DFT results

Within PET-OMAD-S (machine-learned potential), Cs2GeI4 (I4/mmm) is found to have an elastic constant C44 of 2.30 GPa and a Poisson's ratio (Voigt–Reuss–Hill average) of 0.311.